DFT results

Q: What does r²SCAN on HSE06 geometries give for a niobium–aluminum defect pair (Nb_Hf–Al_Hf) in monoclinic hafnium(IV) oxide (#14) (charge -1, spin 1/2, about C1 symmetry, nucleus: Hf with 7 O at 2.03 to 2.25 Å, 3.38 Å from the atom with the most spin)?
A: The net spin within the atom's Voronoi cell is 0.006 electrons.